Simulation summary

HSE06 on r²SCAN geometries gives amorphous InGaZnO4 of low density (5.24 g/cm³) (defect-free) (remark: such values missed their lab check; a learned potential made the glass) a mean size of the quadrupole coupling C_Q of ¹⁷O (mean over 8 quenched samples) of 4.25 MHz, a mean size of the quadrupole coupling C_Q of ¹⁷O (lowest of 8 quenched samples) of 4.02 MHz, a mean size of the quadrupole coupling C_Q of ¹⁷O (highest of 8 quenched samples) of 4.45 MHz, a scatter (1σ) of the mean size of the quadrupole coupling C_Q of ¹⁷O (over 8 quenched samples) of 0.14 MHz, a mean size of the quadrupole coupling C_Q of ⁶⁷Zn (mean over 8 quenched samples) of 26.3 MHz and a mean size of the quadrupole coupling C_Q of ⁶⁷Zn (lowest of 8 quenched samples) of 23.5 MHz.